We ran DFT (LDA) on ZrRh2Cu (Fm-3m) and found that its density of states within about 0.2 eV of the Fermi level is 0.871 states/eV per atom and its mean Fermi velocity is 2.682 10⁵ m/s.

When Hf3VC4 (Pmmm) is calculated with LAK, the density of states within about 0.2 eV of the Fermi level is 0.277 states/eV per atom.

We ran hybrid DFT (HSE06) on Y3Lu3Ru4In2 (I4/mmm) and found that its calculated band gap is 0.00 eV.

We ran hybrid DFT (HSE06) on InGa2PSb2 (Cm) (cell parameters taken from InGa2AsSb2) and found that its calculated band gap is 0.26 eV.

When Zn6Te5S (Cm) (+1% biaxial strain in the (001) plane) is calculated with r²SCAN+D3(BJ), the lowest optical phonon at the zone centre (negative if imaginary) is 36.00 cm⁻¹.

We ran vdW-DF2 on ScCuAg2 (P4mm) and found that its volume is 19.1 Å³ per atom.

We ran SevenNet-0 (machine-learned potential) on CdTi2O5 (Cmcm) and found that its formation energy is -2.55 eV per atom.

We ran RPA@r²SCAN on KNaO (P4/nmm) and found that its formation energy is -1.32 eV per atom.

When ordered Mg0.5Cd0.25Zn0.25Te (P-4m2) is calculated with PET-OMAD-S (machine-learned potential), the bulk modulus is 39 GPa.

We ran GW (G₀W₀@r²SCAN) on zinc-blende ZnO (+2.4% [001] uniaxial strain) and found that its calculated band gap is 2.27 eV. Experiment gives unstrained ZnO (zinc blende, F-43m) a band gap of 3.27 eV.

We ran DFT (r2SCAN) on LaAlSe2 (Pmn21) and found that its mean electron effective mass is 0.93 electron masses.

When IrGaO4 (Cmmm) is calculated with LDA+U, the density of states within about 0.4 eV of the Fermi level is 0.525 states/eV per atom.

We ran HSEsol on WGe5C6 (C222) (external pressure of 3 GPa) and found that its density of states within about 0.4 eV of the Fermi level is 0.263 states/eV per atom.

We ran hybrid DFT (HSE06) on RbNaZn2Sb2 (P-3m1) (remark: doubtful: two programs disagree under PBEsol) and found that its lattice constant c is 10.08 Å.

When CoIrGe2 (Pmn21) (-2% uniaxial strain along [010]) is calculated with r²SCAN+SOC, the density of states within about 0.2 eV of the Fermi level is 0.700 states/eV per atom.

We ran r²SCAN+D3(BJ) on HgIn2Te2Se2 (P2) and found that its mean electron effective mass is 0.11 electron masses.